| compound | symmetry | functional | result |
|---|---|---|---|
| DyPdPb | P6̄2m, no. 189 | DFT (r2SCAN) | single-axis rms displacement u_rms (Dy, 0 K) 0.036 angstrom; single-axis rms displacement u_rms (Pd, 0 K) 0.043 angstrom; single-axis rms displacement u_rms (Pb, 0 K) 0.033 angstrom |
| MgCu2 | Fd-3m | DFT (r2SCAN) | single-axis rms displacement u_rms (Mg, 0 K) 0.060 angstrom; single-axis rms displacement u_rms (Cu, 0 K) 0.044 angstrom |
| ordered Ga₀.₅Al₀.₅P | R3m, no. 160 | DFT (r2SCAN) | single-axis rms displacement u_rms (Ga, 0 K) 0.042 angstrom; single-axis rms displacement u_rms (Al, 0 K) 0.051 angstrom; single-axis rms displacement u_rms (P, 0 K) 0.047 angstrom |
| CrNb₂S₆ | C2/m, no. 12 | r²SCAN+rVV10 | single-axis rms displacement u_rms (Cr, 0 K) 0.044 angstrom; single-axis rms displacement u_rms (Nb, 0 K) 0.044 angstrom; single-axis rms displacement u_rms (S, 0 K) 0.049 angstrom |
| CrMoF₆ | R3̄, no. 148 | r²SCAN+U | single-axis rms displacement u_rms (Cr, 0 K) 0.038 angstrom; single-axis rms displacement u_rms (Mo, 0 K) 0.034 angstrom; single-axis rms displacement u_rms (F, 0 K) 0.062 angstrom |
| hexagonal YPO₄ | P6₂22, no. 180 | DFT (r2SCAN) | single-axis rms displacement u_rms (Y, 0 K) 0.036 angstrom; single-axis rms displacement u_rms (P, 0 K) 0.040 angstrom; single-axis rms displacement u_rms (O, 0 K) 0.059 angstrom |
| minrecordite (CaZn(CO₃)₂) | - | DFT (r2SCAN) | single-axis rms displacement u_rms (Ca, 0 K) 0.049 angstrom; single-axis rms displacement u_rms (Zn, 0 K) 0.043 angstrom; single-axis rms displacement u_rms (C, 0 K) 0.051 angstrom; single-axis rms displacement u_rms (O, 0 K) 0.061 angstrom |
| LaAg2 | Imma | DFT (r2SCAN) | single-axis rms displacement u_rms (La, 0 K) 0.042 angstrom; single-axis rms displacement u_rms (Ag, 0 K) 0.045 angstrom |
| CaAsP | Pm, no. 6 | DFT (r2SCAN) | single-axis rms displacement u_rms (Ca, 0 K) 0.052 angstrom; single-axis rms displacement u_rms (As, 0 K) 0.044 angstrom; single-axis rms displacement u_rms (P, 0 K) 0.053 angstrom |
| YCrIrO₆ | P3̄1c, no. 163 | r²SCAN+U | single-axis rms displacement u_rms (Y, 0 K) 0.038 angstrom; single-axis rms displacement u_rms (Cr, 0 K) 0.038 angstrom; single-axis rms displacement u_rms (Ir, 0 K) 0.027 angstrom; single-axis rms displacement u_rms (O, 0 K) 0.055 angstrom |
| pyrite-type SiP₂ | Pa3̄, no. 205 | DFT (r2SCAN) | single-axis rms displacement u_rms (Si, 0 K) 0.048 angstrom; single-axis rms displacement u_rms (P, 0 K) 0.044 angstrom |
| TiS3 | P21/m | r²SCAN+rVV10 | single-axis rms displacement u_rms (Ti, 0 K) 0.042 angstrom; single-axis rms displacement u_rms (S, 0 K) 0.052 angstrom |
| BeIn₂Se₄ | I4̄2m, no. 121 | r²SCAN+rVV10 | single-axis rms displacement u_rms (Be, 0 K) 0.072 angstrom; single-axis rms displacement u_rms (In, 0 K) 0.041 angstrom; single-axis rms displacement u_rms (Se, 0 K) 0.045 angstrom |
| Ag₃SbTe₄ | Pmn2₁, no. 31 | r²SCAN+rVV10 | single-axis rms displacement u_rms (Ag, 0 K) 0.057 angstrom; single-axis rms displacement u_rms (Sb, 0 K) 0.042 angstrom; single-axis rms displacement u_rms (Te, 0 K) 0.046 angstrom |
| Ba₃DyRu₂O₉ | P6₃/mmc, no. 194 | DFT (r2SCAN) | single-axis rms displacement u_rms (Ba, 0 K) 0.039 angstrom; single-axis rms displacement u_rms (Dy, 0 K) 0.029 angstrom; single-axis rms displacement u_rms (Ru, 0 K) 0.030 angstrom; single-axis rms displacement u_rms (O, 0 K) 0.061 angstrom |
| K₂MnSe₂ | Ibam, no. 72 | r²SCAN+rVV10 | single-axis rms displacement u_rms (K, 0 K) 0.066 angstrom; single-axis rms displacement u_rms (Mn, 0 K) 0.050 angstrom; single-axis rms displacement u_rms (Se, 0 K) 0.050 angstrom |
| Ba₂SrTe₃ | P3̄m1, no. 164 | r²SCAN+rVV10 | single-axis rms displacement u_rms (Ba, 0 K) 0.041 angstrom; single-axis rms displacement u_rms (Sr, 0 K) 0.046 angstrom; single-axis rms displacement u_rms (Te, 0 K) 0.042 angstrom |
| chalcopyrite AgInSe₂ | - | r²SCAN+rVV10 | single-axis rms displacement u_rms (Ag, 0 K) 0.059 angstrom; single-axis rms displacement u_rms (In, 0 K) 0.044 angstrom; single-axis rms displacement u_rms (Se, 0 K) 0.048 angstrom |
| SrCu₂(TeO₃)₂Cl₂ | P2₁, no. 4 | DFT (r2SCAN) | single-axis rms displacement u_rms (Sr, 0 K) 0.044 angstrom; single-axis rms displacement u_rms (Cu, 0 K) 0.045 angstrom; single-axis rms displacement u_rms (Te, 0 K) 0.035 angstrom; single-axis rms displacement u_rms (Cl, 0 K) 0.062 angstrom; single-axis rms displacement u_rms (O, 0 K) 0.061 angstrom |
| Mg₅CoO₆ | C2/m, no. 12 | r²SCAN+U | single-axis rms displacement u_rms (Mg, 0 K) 0.047 angstrom; single-axis rms displacement u_rms (Co, 0 K) 0.038 angstrom; single-axis rms displacement u_rms (O, 0 K) 0.051 angstrom |
| ordered Mg₀.₂₅Hg₀.₂₅Zn₀.₅Se | I4̄2m, no. 121 | r²SCAN+rVV10 | single-axis rms displacement u_rms (Mg, 0 K) 0.060 angstrom; single-axis rms displacement u_rms (Hg, 0 K) 0.045 angstrom; single-axis rms displacement u_rms (Zn, 0 K) 0.050 angstrom; single-axis rms displacement u_rms (Se, 0 K) 0.044 angstrom |
| Ca₂ZnO₃ | Cmc2₁, no. 36 | DFT (r2SCAN) | single-axis rms displacement u_rms (Ca, 0 K) 0.047 angstrom; single-axis rms displacement u_rms (Zn, 0 K) 0.043 angstrom; single-axis rms displacement u_rms (O, 0 K) 0.058 angstrom |
| 4H-Ba₀.₅Sr₀.₅MnO₃ | - | r²SCAN+U | single-axis rms displacement u_rms (Ba, 0 K) 0.035 angstrom; single-axis rms displacement u_rms (Sr, 0 K) 0.042 angstrom; single-axis rms displacement u_rms (Mn, 0 K) 0.034 angstrom; single-axis rms displacement u_rms (O, 0 K) 0.057 angstrom |
| Al₂TiBr₈ | Pnnm, no. 58 | r²SCAN+U+rVV10 | single-axis rms displacement u_rms (Al, 0 K) 0.056 angstrom; single-axis rms displacement u_rms (Ti, 0 K) 0.053 angstrom; single-axis rms displacement u_rms (Br, 0 K) 0.055 angstrom |